r2SCAN ΔSCF on r2SCAN+rVV10 geometries predicts that an F atom (bonded to Cl) of intact adsorbed ClF3 on hydroxylated wz-ZnO(0001) (5.6 μ-OH nm⁻²) (coverage 0.92 per nm²) (remark: its lab check passed, but had no case like this; the slab has an unscreened polarization field; partly dissociated, with a bond stretched by over 18%; the slab's own field lowers the top's lines by roughly 0.2 eV against the substrate's; at best metastable, as a reacted form is lower; a bond of the surface opens; less sure, as electrons probably drifted into a level that the hole pulls down) has a core-level F 1s binding energy (from the vacuum level of the adsorbate-free surface, calibrated to one measured line) of 688.23 eV. HSE06 ΔSCF gives an added F atom (bonded to 2 Ga at 2.08 to 2.13 Å with an angle of 114°; 1.4 Å into the GaN from the interface at the Ga face (0001) of GaN) at an N vacancy with added F (charge +2; 1.4 Å into the GaN from the interface at the Ga face (0001) of GaN) in a stack of SiO2 on the polar faces of GaN (remark: atoms' shifts narrowly missed their lab check; one small model of the interface) a core-level F 1s binding energy (from the valence band maximum of GaN, calibrated to one measured line) of 684.89 eV. HSE06 ΔSCF on r2SCAN+rVV10 geometries predicts that an F atom (in C5HF6O2; bonded to C; F-C 1.35 Å; one of 3 alike) of reacted hexafluoroacetylacetone (enol) (split into C5HF6O2 (on Hf and O) and H (on O)) on clean (001) face of HfO2 in the monoclinic phase (coverage 0.95 per nm²) (remark: its lab check passed, but had no case like this; the surface is metastable, as it has a lower form; other products may be lower) has a core-level F 1s binding energy (from the vacuum level of the adsorbate-free surface, calibrated to one measured line) of 692.65 eV. HSE06 ΔSCF on r2SCAN+rVV10 geometries predicts that an F atom (bonded to C, and to Zr of the surface) of intact adsorbed CF4 on clean (-111) face of ZrO2 in the monoclinic phase (coverage 0.75 per nm²) (remark: its lab check passed, but had no case like this) has a core-level F 1s binding energy (from the vacuum level of the adsorbate-free surface, calibrated to one measured line) of 694.82 eV. r2SCAN ΔSCF on HSE06 geometries gives an added F atom (bonded to 1 Si at 1.60 Å; 0.7 Å into the amorphous SiO2 from the Si/SiO2 interface at the channel's upper face) at a Si dangling bond (backed by two Si and one O) with added F (charge 0; 0.1 Å into the amorphous SiO2 from the Si/SiO2 interface at the channel's upper face) in a stack of HfO2/SiO2 on Si(001) (model 2) (remark: atoms' shifts narrowly missed their lab check; one small model of the interface) a core-level F 1s binding energy (from the valence band maximum of Si, calibrated to one measured line) of 685.81 eV. PBEsol ΔSCF on r2SCAN+rVV10 geometries predicts that an F atom (in F5W; bonded to W, and to Ga of the surface; F-W 2.06 Å, F-surface Ga 1.90 Å) of reacted WF6 (split into F5W (on Ga and O) and F (on Ga)) on clean β-Ga2O3(010) surface (coverage 0.73 per nm²) (remark: its lab check passed, but had no case like this; the surface is metastable, as it has a lower form; other products may be lower) has a core-level F 1s binding energy (from the vacuum level of the adsorbate-free surface, calibrated to one measured line) of 691.29 eV. r2SCAN ΔSCF on r2SCAN+rVV10 geometries predicts that an F atom (in F2N; bonded to N; accepting an H bond from O; one of 2 alike) of reacted NF3 (split into F2N (on Ge) and F (on Si)) on dimer-reconstructed Si0.5Ge0.5(100) bearing OH on Si and H on Ge in all dimers, in an alternating left-right pattern along the row (coverage 0.82 per nm²) (remark: one random arrangement of the alloy; other products may be lower; less sure, as electrons probably drifted into a level that the hole pulls down) has a core-level F 1s binding energy (from the vacuum level of the adsorbate-free surface, calibrated to one measured line) of 690.28 eV. RPBE ΔSCF on r2SCAN+rVV10 geometries gives an F atom (bonded to C, and to Mo of the surface; one of 2 alike) of intact adsorbed CF3 on clean Mo(110) (coverage 0.89 per nm²) (remark: its lab check passed, but had no case like this) a core-level F 1s binding energy (from the Fermi level, calibrated to one measured line) of 686.27 eV.